DFT results

At the r2SCAN meta-GGA level, RbEu₃F₁₀ (space group Fm3̄m) shows an energy offset ΔE to the next same-spin valence band of 0.00 eV and a depth of the opposite-spin valence-band top below the VBM of 1.27 eV.

At the r2SCAN meta-GGA level, Na₂TcF₆ (space group P3̄m1) shows an energy offset ΔE to the next same-spin valence band of 0.00 eV.

At the r2SCAN meta-GGA level, Li₄Pu₃AsS₈ (space group R3̄m) shows an energy offset ΔE to the next same-spin valence band of 0.00 eV and a depth of the opposite-spin valence-band top below the VBM of 1.22 eV.

At the r²SCAN+rVV10 level, TlGdSiS₄ (space group P2₁) shows an energy offset ΔE to the next same-spin valence band of 0.05 eV.